WC predicts that trigonal NiCo₂Al₂ [P3m1] has a mean density of states in a window of roughly ±0.2 eV centred on E_F of 1.214 states/eV per atom, a spin polarisation in the vicinity of the Fermi level of -55.64 % and a largest atomic spin magnetic moment of 1.145 μ_B.
DFT-PBE predicts that rock-salt PbTe [Fm3̄m] has an electron band mass of 0.14 m_0. In experiments on it, the electron mass is 0.21 m_e (halite, density-of-states).
hybrid DFT (HSE06) gives perovskite KZnF₃ [Pm3̄m] a theoretical energy band gap of 6.25 eV.
Stillinger-Weber (force field) predicts that cubic ordered Zn₀.₂₅Cd₀.₇₅Se [P4̄3m] has a bulk modulus B of 57 GPa.
PBE+U gives monoclinic Li₅VSi₂O₈ [C2] a net spin moment of 0.12 Bohr magnetons per atom.
GW (G0W0@PBE) predicts that trigonal ordered Mg₀.₅Zn₀.₅O [P3m1] (+1% biaxial strain in the (0001) plane) has a theoretical energy band gap of 3.38 eV. In the lab, Mg0.5Zn0.5O (alloy) shows a band gap of 4.5 eV (film, metastable solid solution).
DFT (LDA) gives hexagonal InAl₃C₃ [P6̄m2] (-0.5% uniaxial strain along [0001]) a volume per atom of 13.1 Å³ per atom.
DFT-PBEsol predicts that a sheet of InTe (on the lattice of InSe) (remark: without LO-TO splitting) has a highest optical phonon frequency at Γ of 229 cm^-1.
r2SCAN+D4 predicts that orthorhombic SrMgO₂ [Pnma] (remark: doubtful: it includes the strain energy of another functional's geometry) has an enthalpy of formation of -2.96 eV per atom.
r2SCAN+D3(BJ) gives monoclinic ordered Hf₀.₅Zr₀.₂₅Ti₀.₂₅S₀.₅Se₁.₅ [Cm] (-0.75% biaxial strain in the (100) plane) a longest Hf bond length in the first coordination shell of 2.654 Å and an ε_⊥ (normal to the (100) plane) of 0.344 %.
PBE+U gives orthorhombic MgCoMn₄O₈ [F222] a largest atomic spin magnetic moment of 3.860 μ_B.
DFT (LDA) gives tetragonal CrFe₂Ni [P4mm] (remark: doubtful: it includes the strain energy of another functional's geometry) an enthalpy of formation of 0.15 eV per atom.